{"compound": "Al2 S2 Se2 Zn1", "space_group": "No. 81", "method": "DFT-HSE06", "calculated Eg^dir [eV]": 3.659, "directionally averaged hole effective mass (harmonic mean) [m₀]": 0.975}
{"compound": "Cu1 Li1 Se1", "space_group": "No. 194", "method": "PBE0-1/3", "mean atomic volume [Å3/atom]": 17.0}
{"compound": "PuAl3", "space_group": "R-3m", "system": "+3.6% uniaxial strain along [11-20]", "method": "DFT-PBEsol", "remark": "not the ground state", "⟨ε⊥⟩ [%]": -0.952}
{"compound": "Ir1 La1 Pt3 Rh1", "space_group": "No. 74", "method": "mBEEF", "density of states within about 0.4 eV of the Fermi energy [states/eV per atom]": 0.728}
{"compound": "manganese monosulfide (MnS)", "space_group": "No. 136", "system": "external pressure of 2.5 GPa", "lab value": "MnS (α, Fm-3m) at ambient pressure: ordered moment 5 μB (for Mn, low temperature, neutron diffraction)", "method": "DFT-PBEsol", "directionally averaged hole effective mass (harmonic mean) [m₀]": 2.474, "maximum local spin moment [μ_B]": 3.483}
{"compound": "In4AlP3As2", "space_group": "Imm2", "method": "r2SCAN50", "calculated Eg^dir [eV]": 3.333, "median of the energy distribution of optical transitions [eV]": 6.952}
{"compound": "K2BiRuO6", "space_group": "Fm-3m", "system": "on the lattice of K2NbRuO6", "method": "DFT-r2SCAN", "c44 [GPa]": 81.93, "maximum local spin moment [μ_B]": 1.910, "isotropic Poisson ratio (VRH)": 0.251, "longitudinal sound speed in the polycrystalline material [km/s]": 7.274, "S-wave velocity of the polycrystalline material [km/s]": 4.192, "Debye temperature derived from elastic moduli [K]": 602.6}
{"compound": "orthorhombic indium orthovanadate", "method": "DFT-r2SCAN", "Debye temperature derived from elastic moduli [K]": 431.8}
{"compound": "PbCO3", "space_group": "Pmmn", "lab value": "PbCO3 (Pnma): band gap 4.4 eV", "method": "DFT (LDA)", "calculated band-gap energy [eV]": 2.99}
{"compound": "ordered CdHf₀.₅Ti₀.₅O₃", "space_group": "No. 146", "system": "-1.5% uniaxial deformation along [0001]", "method": "DFT-r2SCAN", "calculated Eg^dir [eV]": 3.753}
{"compound": "Au4 Bi4 Cu1", "space_group": "No. 121", "method": "MACE-MPA-0 (machine-learned potential)", "lowest zone-centre optic mode frequency (negative when imaginary) [cm-1]": 23.14}
{"compound": "C1 Cr2 N2 Ta1", "space_group": "No. 156", "method": "MS2", "density of states within about 0.2 eV of the Fermi energy [states/eV per atom]": 0.358}
{"compound": "B1 Ga3 N2 P2", "space_group": "No. 156", "system": "external pressure of 12 GPa", "method": "LDA+SOC", "density of states within about 0.2 eV of the Fermi energy [states/eV per atom]": 0.146}
{"compound": "Pd2Pt2Cu", "space_group": "Cmcm", "method": "DFT-PBEsol", "lowest zone-centre optic mode frequency (negative when imaginary) [cm-1]": 73.80}
{"compound": "Cr1 Pd3", "space_group": "No. 139", "system": "-2.4% biaxial strain in (001), no Poisson relaxation", "method": "WC", "total magnetic moment per atom [μ_B/atom]": 0.62}
{"compound": "Li1 O6 Sc1 Sn2", "space_group": "No. 146", "method": "SevenNet-0+D3(BJ) (machine-learned potential)", "remark": "without LO-TO splitting", "ω_max(Γ) [cm-1]": 667}
{"compound": "Ca2 O6 Pb1 Zr1", "space_group": "No. 14", "system": "with the lattice vectors of Sr₂ZrPbO₆", "method": "DFT-PBEsol", "strong-absorption onset (α = 10 μm⁻¹) [eV]": 2.608, "optical reflectivity at a wavelength of 589 nm [%]": 19.95, "optical constant n at 589 nm": 2.615, "optical constant k at λ = 589 nm": 0.001, "optical constant n at 193 nm": 2.180, "optical constant k at λ = 193 nm": 1.337}
{"compound": "Au4 W1", "space_group": "No. 166", "method": "DFT-HSE06", "ΔHf [eV/atom]": 0.24}
{"compound": "Co1 Ge1 Rh2", "space_group": "No. 139", "method": "MVS", "total magnetic moment per atom [μ_B/atom]": 0.66}
{"compound": "C8 Si4 Ta1 Ti3", "space_group": "No. 160", "system": "external pressure of 2 GPa", "method": "DFT-r2SCAN", "volumetric change [%]": -1.006}
{"compound": "ordered Mg₀.₂₅Cd₀.₂₅Zn₀.₅S", "space_group": "No. 121", "system": "+2.25% isotropic strain within the (001) plane", "method": "DFT-HSE06", "calculated band-gap energy [eV]": 3.06}
{"compound": "As1 Br1 Ca3 Cl2", "space_group": "No. 123", "method": "PET-MAD-S 1.6+D3(BJ) (machine-learned potential)", "shear modulus (VRH average) [GPa]": 28.02, "VRH-averaged elastic modulus E [GPa]": 67.98, "c11 [GPa]": 94.93, "c12 [GPa]": 9.80, "c13 [GPa]": 11.18, "c33 [GPa]": 101.6}
{"compound": "Pt5 Rh3", "space_group": "No. 119", "method": "PET-OMAD-S (machine-learned potential)", "mean atomic volume [Å3/atom]": 14.4}
{"compound": "CH₇N₇O₄", "space_group": "No. 7", "system": "-3% biaxial strain in (001), no Poisson relaxation", "method": "rVV10", "calculated band-gap energy [eV]": 1.74}